We ran r2SCAN+D3(BJ) on zinc indium sulfide (Zn3In2S6) (space group P3m1, no. 156) ([1-100] axis strained uniaxially by +2.25%) and found that its E_strain is 2.771 meV per atom and its σ (uniaxial, tension positive) is 1.853 GPa.
When BaPbOS (space group R3m) (-1% uniaxial strain along [0001]) is calculated with LDA, the calculated band gap is 1.8 eV.
We ran GGA-PBE on yttrium indium nitride (Y2InN3) (space group C2/m, no. 12) (remark: doubtful) and found that its me* is 0.20 m_0.
We ran GGA-PBEsol on yttrium silver telluride (YAgTe2) (space group P-421m, no. 113) (+2% uniaxial deformation along [110], cell otherwise fixed) (remark: doubtful) and found that its average electronic part of the relative permittivity is 11.91 and its long-wavelength index of refraction (isotropic average) is 3.451.
When a 2D slab of WMoS2Te2 is calculated with PBE+rVV10L (remark: doubtful), the ionisation energy is 4.5 eV.
When Zr2Ti3N5 (space group I4/mmm) (+0.75% biaxial strain in the (001) plane) is calculated with RPBE, the mean atomic volume is 11 Å3/atom.
When HfSi2O6 (space group C222, no. 21) (under an applied pressure of 4 GPa) is calculated with GGA-PBEsol, the calculated band gap is 4.9 eV.
When HfTiO4 (space group Pmmm) (+6.75% shear strain between [100] and [001]) is calculated with GGA-PBEsol (remark: doubtful), the me* is 0.95 m_0.
When magnesium cadmium sulfide (MgCd2S3) (space group P63mc, no. 186) ((10-10) biaxial strain, ε = +2%) is calculated with r²SCAN, the mean atomic volume is 25 Å3/atom.
We ran r²SCAN on barium tin nitride (BaSnN3) (space group Pm-3m, no. 221) (under an applied pressure of 3 GPa) and found that its mean atomic volume is 15 Å3/atom.
When metatelluric acid (space group P212121, no. 19) is calculated with r2SCAN+D3(BJ), the calculated band gap is 2.3 eV.
When magnesium cadmium zinc sulfide (MgCd2ZnS4) (space group P3m1, no. 156) is calculated with GGA-PBEsol, the calculated direct band gap is 1.531 eV.
We ran LDA on thallium gallium titanium sulfide (TlGaTi2S6) (space group Pmm2, no. 25) ((001) biaxial strain, ε = +0.8%) and found that its E_strain is 0.867 meV per atom and its average in-plane normal stress (+ tensile, − compressive) is 0.822 GPa.
When tin(IV) oxide (space group P3221, no. 154) is calculated with GGA-PBEsol, the calculated band gap is 1.8 eV. When SnO2 (rutile, P42/mnm) is measured, the band gap is 3.7 eV.
When zirconium niobium molybdenum nitride (ZrNb2MoN4) (space group Cm, no. 8) is calculated with GGA-PBE, the ΔHf is -0.9 eV/atom.
We ran PW91 on a sheet of PbSe (+2% biaxial strain in its plane) and found that its direction-averaged hole mass mh (harmonic mean) is 0.157 m_0, its E_strain is 8.533 meV per atom and its mean in-plane 2D stress (positive = tensile) is 1.341 N/m.
We ran RPBE on Zr3S2Se4 (space group P-3m1) (remark: doubtful: it includes the strain energy of another functional's geometry) and found that its ΔHf is -1.3 eV/atom.
We ran GGA-PBE on titanium orthosilicate (space group F-43m, no. 216) and found that its me* is 3.81 m_0.
We ran GGA-PBEsol on sodium cadmium selenide (Na2CdSe2) (space group Ibam, no. 72) (keeping the Na2ZnSe2 lattice) and found that its direction-averaged hole mass mh (harmonic mean) is 0.430 m_0.
When Ga4P2AsSb (space group R3m, no. 160) is calculated with r2SCAN+SOC, the mean atomic volume is 23 Å3/atom.
We ran GGA-PBEsol on a 2D slab of GeYSbTe4 (keeping the GeBiSbTe4 lattice) and found that its mean nearest-neighbour (NN) spacing is 2.940 Å, its geometric thickness (center to center of the outermost atoms) is 11.13 Å and its mean Y-site bond distance (CN = 6) is 3.049 Å.
We ran GGA-PBE on LiBaLaTeO6 (space group F-43m) and found that its calculated density is 6.414 g/cm³, its mean nearest-neighbour (NN) spacing is 2.139 Å, its length of lattice vector a is 8.066 Å and its mean La-site bond distance (CN = 12) is 2.853 Å.
We ran PBE+U on rubidium magnesium manganese fluoride (RbMgMnF6) (space group Imma, no. 74) and found that its net magnetization is 0.0 μB/atom.
When lithium vanadium niobium oxide (Li2VNbO6) (space group R-3, no. 148) (keeping the Li2TaNbO6 lattice) is calculated with GGA-PBEsol (remark: doubtful: a control may not isolate what it is meant to, or may not be quite as described), the minimum optical phonon frequency ω_min at the Γ point (imaginary modes negative) is -336.0 cm⁻¹.
We ran r²SCAN on La2Al3In (space group Pmm2) (-2% biaxial strain in the (001) plane) and found that its D(E) averaged from about 0.2 eV below to about 0.2 eV above EF is 0.467 states/eV per atom.
When calcium hafnium nitride (Ca4HfN4) (space group P-1, no. 2) ((100) biaxial strain, ε = -1%) is calculated with r²SCAN, the d_max from N to its first coordination shell is 2.083 Å and the strain perpendicular to the (100) plane is 0.885 %.
When ordered PdGe0.5Si0.5 (space group P21/m, no. 11) is calculated with GGA-PBE, the mean atomic volume is 16 Å3/atom.
We ran GGA-PBEsol on hafnium cobalt germanide (HfCo6Ge6) (space group P6/mmm, no. 191) ((0001) biaxial strain, ε = -1.2%) and found that its mean atomic volume is 12 Å3/atom.
When the W-Mo-Co-Al compound WMoCo2Al4 (space group Pmm2, no. 25) ((001) biaxial strain, ε = +0.5%) is calculated with vdW-DF-cx (remark: not the ground state), the net magnetization is 0.1 μB/atom.
We ran PET-OMat-S (machine-learned potential) on TiHf2SiO8 (space group I-4m2, no. 119) and found that its Voigt–Reuss–Hill shear modulus is 76.69 GPa, its VRH-averaged elastic modulus E is 204.8 GPa, its single-crystal elastic constant C11 is 364.7 GPa, its single-crystal elastic constant C12 is 88.78 GPa, its single-crystal elastic constant C13 is 138.6 GPa and its single-crystal elastic constant C33 is 421.4 GPa.
We ran GGA-PBE on calcium cadmium fluoride (CaCdF4) (space group P4/mmm, no. 123) and found that its calculated density is 4.546 g/cm³, its mean nearest-neighbour (NN) spacing is 2.383 Å, its length of lattice vector a is 3.893 Å, its c-axis lattice parameter is 5.505 Å and its mean Cd-site bond distance (CN = 8) is 2.386 Å.
We ran SCAN on SnSiO4 (space group Cmmm) (+2% biaxial strain in the (001) plane) and found that its me* is 0.28 m_0.